Formula, Space group, Theory, Density [g/cm³], Energy above competing phases [meV/atom]
Sr2SbI3, "C2/m, #12", rev-vdW-DF2, 4.11, 150